- SiSe (Cmc21): r2SCAN+rVV10 surface selenium vacancy formation energy 2.32 eV
- AlSiSe (R$\bar{3}$m, no. 166): r2SCAN+rVV10 surface selenium vacancy formation energy 4.06 eV
- γ-GaSe, element: Se: r2SCAN+rVV10 surface selenium vacancy formation energy 3.30 eV
- Ag$_3$PSe$_4$ (Pmn2$_1$, no. 31): r2SCAN+rVV10 surface selenium vacancy formation energy 0.84 eV